DFT results

amorphous SiO2 bearing 4.1 OH groups per square nanometer, adsorbed product of the step O-H* + SiMe3(NEt2) → O-SiMe2(NEt2)* + CH4, adsorbed at an areal density of 0.69/nm² by r²SCAN on r²SCAN+rVV10 geometries (remark: one small patch, and a learned potential made the glass; the surface is metastable, as it has a lower form; the product may have lower forms) -> E_vac(with adsorbate) − E_vac(without adsorbate) -0.37 eV
clean (001)-oriented monoclinic HfO2 surface, reacted H2O (split into OH (on Hf) and H (on O)), adsorbed at an areal density of 0.95/nm² by r²SCAN on r²SCAN+rVV10 geometries (remark: the surface is metastable, as it has a lower form; other products may be lower) -> E_vac(with adsorbate) − E_vac(without adsorbate) -0.36 eV
pristine AlN (10-10) facet, reacted MeOH (split into CH3O (on Al) and H (on N)), adsorbed at an areal density of 1.08/nm² by r²SCAN on r²SCAN+rVV10 geometries (remark: other products may be lower) -> E_vac(with adsorbate) − E_vac(without adsorbate) 0.17 eV
pristine surface of amorphous InGaZnO4, intact adsorbed SiMe2(NMe2)2, adsorbed at an areal density of 0.86/nm² by r²SCAN on r²SCAN+rVV10 geometries (remark: one small patch, and a learned potential made the glass) -> E_vac(with adsorbate) − E_vac(without adsorbate) -1.93 eV